{"formula": "As1 Cd1 Pd5", "sg": "P4/mmm", "xc": "r2SCAN", "interband ε2 (3 eV)": 10, "interband ε2 (5 eV)": 4.6}
{"formula": "CaMgAg6", "sg": "Pmm2", "xc": "r2SCAN", "interband ε2 (3 eV)": 2.7, "interband ε2 (5 eV)": 4.1}
{"formula": "Mo6 Ta5 V1", "sg": "Immm", "xc": "r2SCAN", "interband ε2 (0.5 eV)": 51, "interband ε2 (0.75 eV)": 34, "interband ε2 (1 eV)": 28, "interband ε2 (1.25 eV)": 28, "interband ε2 (1.5 eV)": 22, "interband ε2 (2 eV)": 18}
{"formula": "Mg2Au4ZnAl", "sg": "R-3m", "xc": "r2SCAN", "interband ε2 (0.5 eV)": 68, "interband ε2 (0.75 eV)": 33, "interband ε2 (1 eV)": 19, "interband ε2 (1.25 eV)": 20, "interband ε2 (1.5 eV)": 18, "interband ε2 (2 eV)": 28}
{"formula": "SrInSi", "sg": "P63/mmc", "xc": "r2SCAN", "interband ε2 (0.5 eV)": 4.5, "interband ε2 (0.75 eV)": 22, "interband ε2 (1 eV)": 13, "interband ε2 (1.25 eV)": 12, "interband ε2 (1.5 eV)": 9.9, "interband ε2 (2 eV)": 13}
{"formula": "Ca3Co2Ge7", "sg": "Cmmm", "xc": "r2SCAN", "interband ε2 (3 eV)": 16, "interband ε2 (5 eV)": 7.9}
{"formula": "La2PtZn2", "sg": "C2/m", "xc": "r2SCAN", "interband ε2 (3 eV)": 6.8, "interband ε2 (5 eV)": 5.2}
{"formula": "Au3 Ge1 In2", "sg": "Cmc2_1", "xc": "r2SCAN", "interband ε2 (0.5 eV)": 149, "interband ε2 (0.75 eV)": 101, "interband ε2 (1 eV)": 71, "interband ε2 (1.25 eV)": 48, "interband ε2 (1.5 eV)": 32, "interband ε2 (2 eV)": 19}
{"formula": "Cu3 La3 Mg1", "sg": "Cmcm", "xc": "r2SCAN", "interband ε2 (3 eV)": 7.3, "interband ε2 (5 eV)": 5.2}
{"formula": "Pd15 Sn4 Te1", "sg": "P4/mmm", "xc": "r2SCAN", "interband ε2 (3 eV)": 11, "interband ε2 (5 eV)": 6.0}
{"formula": "Ir6 V1 W1", "sg": "P4/mmm", "xc": "r2SCAN", "interband ε2 (0.5 eV)": 55, "interband ε2 (0.75 eV)": 68, "interband ε2 (1 eV)": 46, "interband ε2 (1.25 eV)": 55, "interband ε2 (1.5 eV)": 46, "interband ε2 (2 eV)": 44}
{"formula": "Hf7Bi", "sg": "I4/mmm", "xc": "r2SCAN", "interband ε2 (3 eV)": 15, "interband ε2 (5 eV)": 9.9}
{"formula": "Zr2Ru5GeSi2", "sg": "P4/mbm", "xc": "r2SCAN", "interband ε2 (3 eV)": 21, "interband ε2 (5 eV)": 12}
{"formula": "Co1 Ru1 Si2 Y2", "sg": "P-4m2", "xc": "r2SCAN", "interband ε2 (0.5 eV)": 35, "interband ε2 (0.75 eV)": 37, "interband ε2 (1 eV)": 34, "interband ε2 (1.25 eV)": 26, "interband ε2 (1.5 eV)": 20, "interband ε2 (2 eV)": 14}
{"formula": "Nb12PtAl3", "sg": "Pmmm", "xc": "r2SCAN", "interband ε2 (3 eV)": 20, "interband ε2 (5 eV)": 11}
{"formula": "Ca2 In1 Rh2", "sg": "C2/c", "xc": "r2SCAN", "interband ε2 (0.5 eV)": 50, "interband ε2 (0.75 eV)": 37, "interband ε2 (1 eV)": 26, "interband ε2 (1.25 eV)": 20, "interband ε2 (1.5 eV)": 20, "interband ε2 (2 eV)": 19}
{"formula": "Co1 Hf2 Ta1", "sg": "P4/mmm", "xc": "r2SCAN", "interband ε2 (0.5 eV)": 54, "interband ε2 (0.75 eV)": 44, "interband ε2 (1 eV)": 32, "interband ε2 (1.25 eV)": 32, "interband ε2 (1.5 eV)": 32, "interband ε2 (2 eV)": 22}
{"formula": "As1 Cu1", "sg": "P6_3/mmc", "xc": "r2SCAN", "interband ε2 (0.5 eV)": 97, "interband ε2 (0.75 eV)": 51, "interband ε2 (1 eV)": 46, "interband ε2 (1.25 eV)": 35, "interband ε2 (1.5 eV)": 29, "interband ε2 (2 eV)": 15}
{"formula": "Co3 Sc1 Zr2", "sg": "P4/mmm", "xc": "r2SCAN", "interband ε2 (0.5 eV)": 30, "interband ε2 (0.75 eV)": 17, "interband ε2 (1 eV)": 12, "interband ε2 (1.25 eV)": 11, "interband ε2 (1.5 eV)": 12, "interband ε2 (2 eV)": 16}
{"formula": "Ba2 Cu1 Ni2", "sg": "Immm", "xc": "r2SCAN", "interband ε2 (3 eV)": 12, "interband ε2 (5 eV)": 4.7}
{"formula": "hcp iron", "sg": "P6_3/mmc", "xc": "r2SCAN", "interband ε2 (0.5 eV)": 21, "interband ε2 (0.75 eV)": 19, "interband ε2 (1 eV)": 13, "interband ε2 (1.25 eV)": 13, "interband ε2 (1.5 eV)": 16, "interband ε2 (2 eV)": 22}
{"formula": "Co3Ni4", "sg": "I4/mmm", "xc": "r2SCAN", "interband ε2 (3 eV)": 13, "interband ε2 (5 eV)": 4.0}
{"formula": "SrNiGaGe2", "sg": "I-4m2", "xc": "r2SCAN", "interband ε2 (0.5 eV)": 27, "interband ε2 (0.75 eV)": 36, "interband ε2 (1 eV)": 23, "interband ε2 (1.25 eV)": 27, "interband ε2 (1.5 eV)": 24, "interband ε2 (2 eV)": 21}
{"formula": "Bi2 In1 Y1", "sg": "P4/mmm", "xc": "r2SCAN+rVV10", "interband ε2 (0.5 eV)": 81, "interband ε2 (0.75 eV)": 65, "interband ε2 (1 eV)": 41, "interband ε2 (1.25 eV)": 22, "interband ε2 (1.5 eV)": 17, "interband ε2 (2 eV)": 15}
{"formula": "Cr1 Ni9 Zn2", "sg": "P4/mmm", "xc": "r2SCAN", "interband ε2 (0.5 eV)": 88, "interband ε2 (0.75 eV)": 81, "interband ε2 (1 eV)": 68, "interband ε2 (1.25 eV)": 56, "interband ε2 (1.5 eV)": 50, "interband ε2 (2 eV)": 25}
{"formula": "Ni1 Si1 Ta2", "sg": "Amm2", "xc": "r2SCAN", "interband ε2 (0.5 eV)": 63, "interband ε2 (0.75 eV)": 46, "interband ε2 (1 eV)": 31, "interband ε2 (1.25 eV)": 27, "interband ε2 (1.5 eV)": 23, "interband ε2 (2 eV)": 19}
{"formula": "Ba3 Bi4 Pd4", "sg": "Immm", "xc": "r2SCAN+rVV10", "interband ε2 (0.5 eV)": 39, "interband ε2 (0.75 eV)": 26, "interband ε2 (1 eV)": 19, "interband ε2 (1.25 eV)": 16, "interband ε2 (1.5 eV)": 15, "interband ε2 (2 eV)": 7.8}
{"formula": "ordered SrAu2Sn1.5Ge0.5", "sg": "P-4m2", "xc": "r2SCAN", "interband ε2 (3 eV)": 11, "interband ε2 (5 eV)": 5.9}
{"formula": "B2 In1 Nb4 P1", "sg": "P-6m2", "xc": "r2SCAN", "interband ε2 (3 eV)": 16, "interband ε2 (5 eV)": 13}
{"formula": "BiP (bismuth phosphide)", "sg": "C2/m", "xc": "r2SCAN+rVV10", "interband ε2 (3 eV)": 8.6, "interband ε2 (5 eV)": 8.6}
{"formula": "Cr3 Rh1", "sg": "Pm-3n", "xc": "r2SCAN", "interband ε2 (3 eV)": 23, "interband ε2 (5 eV)": 11}
{"formula": "Li2RhAl", "sg": "F-43m", "xc": "r2SCAN", "interband ε2 (0.5 eV)": 54, "interband ε2 (0.75 eV)": 36, "interband ε2 (1 eV)": 19, "interband ε2 (1.25 eV)": 17, "interband ε2 (1.5 eV)": 13, "interband ε2 (2 eV)": 14}